Simulation summary

formula, space group, system, method, result
TiTeSe2S2, P-1, +3.6% biaxial strain in the (100) plane, HSE06+D3(BJ), theoretical minimum direct energy gap 0.593 eV; E(ε) − E(0) 16.38 meV/atom; mean in-plane normal stress in the tension-positive convention 2.983 GPa
ordered Hg0.4Zn0.6S0.8Se0.2, "I-4m2, No. 119", -, HSE06, theoretical minimum direct energy gap 1.250 eV; orientationally averaged effective hole mass (harmonic average) 0.352 m₀